Simulation summary

Task: estimate the r²SCAN, for the best-conducting or the mean polarisation result for K6Na6WO6 (space group R-3, rhombohedral).
Answer: energy of the lowest-lying plasmon mode for the most conducting or the mean polarization 2.58 eV

Task: estimate the r²SCAN+D4 result for TmYO2BrCl (space group P3m1, trigonal).
Answer: ρ_calc 5.68 g/cm^3 and formation energy with respect to competing phases 14 meV per atom

Task: estimate the r²SCAN+rVV10 result for ScZr2Ti3CuTe2 (space group Amm2, orthorhombic).
Answer: modulus of elasticity in shear 65 GPa and modulus of elasticity 164 GPa

Task: estimate the DFT (r2SCAN) result for CoNi4Be8 (space group R-3m, rhombohedral).
Answer: modulus of elasticity in shear 102 GPa and modulus of elasticity 256 GPa

Task: estimate the HSE06, on the structure from r²SCAN+U, of the electrons alone, at long wavelengths result for CrTaO4 (space group Cmmm).
Answer: birefringence 0.273 and refractive index (RI) 2.249

Q: What does DFT (r2SCAN) give for MgGa2O4 (space group Imma, orthorhombic)?
A: The E_form is -2.4 eV/atom.

Q: What does DFT (r2SCAN) give for the (001) surface of In16O17 (space group I-4m2)?
A: The E_surf is 0.7 J/m2.

Task: estimate the DFT (r2SCAN) result for HfO (space group P-62m, hexagonal).
Answer: ρ_calc 12.98 g/cm^3, formation energy with respect to competing phases 80 meV per atom, atomization energy per atom 7.39 eV/atom and DOS at the Fermi level 0.01 per eV per atom

Task: estimate the Boltzmann equation in r²SCAN+rVV10, with Al's mass set to 9 result for BeAlAsPo (space group R3m, rhombohedral) (temperature: 300, mass of: Al, mass: 9.0).
Answer: orientation-averaged phonon thermal conductivity at 300 K from the Boltzmann transport equation using r²SCAN and a modified mass for one element 51.26 W m⁻¹ K⁻¹, largest eigenvalue of κ_lat (r2SCAN, phonon BTE, T = 300 K, one element's mass altered) 59.48 W m⁻¹ K⁻¹, smallest principal component of the lattice thermal conductivity tensor at 300 K from the Boltzmann transport equation with r²SCAN and a modified mass for one element 34.84 W m⁻¹ K⁻¹, ratio of maximum to minimum directional lattice thermal conductivity at 300 K from the Boltzmann transport equation with r2SCAN and an altered atomic mass for one element 1.71, κ_lat (avg., isotopically pure, 300 K, r2SCAN-BTE, mass of one element modified) 51.26 W m⁻¹ K⁻¹ and mean relative phonon linewidth at 300 K (BTE, r2SCAN, one element's mass changed) 0.30 %

Task: estimate the DFT (r2SCAN) result for a (110)-oriented surface of HgGaAlSiAs4 (space group I-4, tetragonal) (remark: may be polar).
Answer: E_surf 0.7 J/m2

Task: estimate the DFT (r2SCAN) result for LiSi2As3 (space group Cmc21, orthorhombic).
Answer: incompressibility 56 GPa

Task: estimate the Ziman's formula (on r²SCAN's electron-phonon coupling, with PBEsol's spin-orbit correction) result for BiIn3Te2 (space group I4/mmm).
Answer: temperature coefficient of the phonon-limited resistivity at 300 K (r2SCAN, with any spin-orbit correction) 0.340 % per K

Task: estimate the r²SCAN+rVV10 result for a (100)-oriented surface of SiO(SeO3) (space group Pna21, orthorhombic) (remark: perhaps lowered by a distortion).
Answer: E_surf 0.6 J/m2

Q: What does r²SCAN+rVV10 give for Ta8WOsSb2 (space group P4mm, tetragonal)?
A: The volume per atom is 19 Å³ per atom.

Task: estimate the DFT (r2SCAN) result for Hf4CN3 (space group P63mc, hexagonal).
Answer: volume per atom 12 Å³ per atom

Q: What does r²SCAN+rVV10 give for a (101)-oriented surface of BaAg2SiTe4 (space group I-42m, tetragonal) (remark: perhaps lowered by a distortion)?
A: The E_surf is 0.5 J/m2.